Calculated properties

Calculations on the reactant complex of the gas-phase protolysis CoCl2 + N2H4 → Co(NH2NH)Cl + HCl (quartet) with ωB97X-D3(BJ) yield a H-Cl internuclear distance for the bond formed in going from reactants to products of 2.60 angstrom and a H–Cl Mayer BO (bond made in the reaction) of 0.05.

Calculations on the Fe_Ti defect in anatase titania (space group I41/amd, #141) (charge +2, spin 2, about Cs symmetry, nucleus: O with 3 Ti at 1.91 to 2.00 Å, 4.28 Å from the atom with the most spin, mean of 2 alike) with HSE06 (remark: a lower, rearranged state exists) yield a l = 1 component of the spin population in the atom's PAW sphere of 0.025 electrons.

With a collision-limit estimate on r2SCAN-D4//PBE0-D3(BJ), we obtain for the gas-phase reaction BiCl3 → BiCl2 + Cl (remark: not checked against measurements) a log10 of the upper limit to the high-pressure-limit rate constant (s⁻¹) at 200 °C of -16.6, a log10 of the upper limit to the high-pressure-limit rate constant (s⁻¹) at 300 °C of -10.8 and a log10 of the upper limit to the high-pressure-limit rate constant (s⁻¹) at 400 °C of -6.7.

With r²SCAN, we obtain for Au substituting for Si at the Σ5 (210)[001] symmetric tilt grain boundary in diamond-cubic Si (substituting for Si 0.8 Å from the boundary plane, charge 0, one solute atom per 0.99 nm²) (remark: not checked against measurements) an E_seg vs. substitutional solute in bulk Si (E_seg < 0: segregation favored) of -0.69 eV.